Simulation summary

Task: estimate the r2SCANh+SOC result for cubic antiperovskite Ba3SnO.
Answer: calculated direct band gap 0.552 eV

Task: estimate the GGA-PBEsol result for Ca1 Co1 Sb2 in #129 (at 8 GPa) (remark: doubtful: differences from other cells or methods may come from unequal k-meshes, smearings or other settings).
Answer: magnetocrystalline anisotropy energy (positive for an easy axis) 0.013 meV per atom and K_MCA (> 0 for an easy axis) 0.107 MJ/m³

Q: What does DD-r2SCANH give for CO2-III in Cmce?
A: The calculated direct band gap is 12.37 eV.

Q: What does GGA-PBEsol give for C1 Na4 S1 Sr1 in #187?
A: The heat of formation is 0.11 eV atom⁻¹.

Q: What does GGA-PBEsol give for Fe1 Pd2 Zn1 in #139 (spins up-down-up-down)?
A: The calculated bandgap is 0.00 eV.

Q: What does LAK give for ordered Ge0.5Sn0.5S0.25Te0.75 in #99?
A: The median photon energy hν for optical transitions is 1.689 eV.

Task: estimate the GGA-PBEsol result for Ba1 Ca1 Ir1 Zn6 in #156.
Answer: volume per atom 19.0 Å³ per atom

Q: What does GGA-PBEsol give for Al1 Zr4 in #139?
A: The electronic DOS in a window of about ±0.2 eV centered on the Fermi energy is 1.104 states/eV per atom.

Q: What does GGA-PBEsol give for gamma-zirconium monohydride (+1.6% biaxial strain in the (001) plane) (remark: without LO-TO splitting)?
A: The top zone-centre optical mode is 1322 cm⁻¹.

Task: estimate the GGA-PBEsol result for Pt1 Si4 in #68.
Answer: volume per atom 15.1 Å³ per atom

Task: estimate the PET-OMat-S (machine-learned potential) result for Co3 Cu3 Fe2 in #115 (-1% uniaxial strain along [110]).
Answer: energy difference ΔE with respect to the unstrained lattice 0.705 meV per atom and tension-positive uniaxial stress -1.996 GPa

Task: estimate the MACE-MPA-0 (machine-learned potential) result for Cr1 Cu4 in #87.
Answer: lowest zone-center optical phonon frequency (negative if imaginary) 138.8 cm⁻¹

Q: What does HSE give for Ag3AuHg2O8 in P-1 (-2% uniaxial strain along [100])?
A: The unit-cell parameter a is 5.863 angstrom, the unit cell dimension b is 6.049 angstrom, the c-axis lattice parameter is 6.561 angstrom, the theoretical density is 9.689 g/cm³, the mean NN distance is 2.042 angstrom and the shortest Hg–X distance (X in the first shell) is 2.411 angstrom.

Task: estimate the PET-OMat-S (machine-learned potential) result for Ge5 Mg3 P6 Sn1 in #8.
Answer: lowest zone-center optical phonon frequency (negative if imaginary) 74.32 cm⁻¹

Task: estimate the r²SCAN result for LaSc3Se6 in Imm2.
Answer: heat of formation -1.92 eV atom⁻¹

Q: What does PET-OMat-S (machine-learned potential) give for Co2 Hf1 Sc2 Zr2 in #1 (-2% uniaxial strain along [100])?
A: The energy difference ΔE with respect to the unstrained lattice is 2.112 meV per atom and the tension-positive uniaxial stress is -1.679 GPa.

Q: What does DFT-LDA give for As1 Br1 C1 in #160?
A: The C44 is 1.37 GPa.

Task: estimate the MACE-MPA-0+D3(BJ) (machine-learned potential) result for Al2 As5 B1 Ga2 in #1 (P1 order with 63% unlike pairs).
Answer: vL (polycrystal) 5.239 km/s, vt (polycrystal) 2.751 km/s and Debye temperature from elastic constants 332.6 K

Q: What does SG4 give for Bi3 Cs4 Tl1 in #25 (remark: doubtful: it includes the strain energy of another functional's geometry)?
A: The heat of formation is -0.28 eV atom⁻¹.

Task: estimate the r2SCAN-L result for CaYIr2Ga in Imm2.
Answer: electronic DOS in a window of about ±0.2 eV centered on the Fermi energy 0.543 states/eV per atom

Task: estimate the GGA-PBEsol result for Sc4FeZn in P4/mmm (remark: doubtful: the average over energy may be far from the value at the Fermi level itself, and can even change the other way).
Answer: electronic DOS in a window of about ±0.2 eV centered on the Fermi energy 1.024 states/eV per atom

Task: estimate the HSE result for Ag3 Sr1 in #166.
Answer: electronic DOS in a window of about ±0.2 eV centered on the Fermi energy 0.317 states/eV per atom and average Fermi velocity 9.902 10⁵ m/s

Q: What does SCAN give for Ge2 Mg1 O5 in #2 (remark: doubtful: it includes the strain energy of another functional's geometry)?
A: The heat of formation is -2.16 eV atom⁻¹.

Q: What does r²SCAN give for Ag1 O2 Y1 in #166?
A: The shear modulus (VRH average) is 30.74 GPa, the isotropic Young's modulus in the Voigt–Reuss–Hill (VRH) scheme is 84.72 GPa, the C11 is 179.4 GPa, the C12 is 62.59 GPa and the C13 is 79.19 GPa.

Task: estimate the GGA-PBEsol result for Co4 Ge2 Hf2 Si2 Zr1 in #71.
Answer: electronic DOS in a window of about ±0.4 eV centered on the Fermi energy 0.659 states/eV per atom, shear modulus (VRH average) 111.2 GPa, isotropic Young's modulus in the Voigt–Reuss–Hill (VRH) scheme 279.6 GPa, ν (Hill average) 0.257, vL (polycrystal) 5.950 km/s and vt (polycrystal) 3.404 km/s

Task: estimate the DFT-LDA result for Co2 Si2 Zr1 in #139.
Answer: electronic DOS in a window of about ±0.2 eV centered on the Fermi energy 0.510 states/eV per atom

Task: estimate the GGA-PBEsol result for F2 O1 Pb2 in #137.
Answer: heat of formation -1.89 eV atom⁻¹

Task: estimate the GGA-PBEsol result for Co3 Mo1 Pt3 Ti1 in #115 (on the lattice of TiMoCo3Al3).
Answer: mean NN distance 2.515 angstrom and mean distance d_avg of the 12 nearest atoms from the Pt site 2.636 angstrom

Q: What does r2SCAN+D3(BJ) give for Al1 Bi1 S1 Si1 in #156?
A: The electron effective mass m* is 0.21 mₑ.

Task: estimate the r²SCAN result for Mg2 Pb3 S2 Se3 in #44 (-1.5% uniaxial strain along [100]).
Answer: volume per atom 24.9 Å³ per atom

Task: estimate the PBEsol+DMFT result for Ni3Tl2Se2 in R-3m.
Answer: largest long-lived d-shell local moment in the paramagnetic state 0.139 Bohr magnetons, largest instantaneous d-shell magnetic moment 0.994 Bohr magnetons and quasiparticle mass renormalisation 1.487

Q: What does rMS-RPBEl give for Ir3 Nb2 in #139 (remark: doubtful: it includes the strain energy of another functional's geometry)?
A: The heat of formation is -0.34 eV atom⁻¹.